Formula	Space group	Theory	Result
ZrTeHBr	R3m, No. 160	MACE-MPA-0+D3(BJ) (machine-learned potential)	volume 20.7 Å³/atom
Mn2CoZn	P4mm	HSE12s	calculated band gap 0.00 eV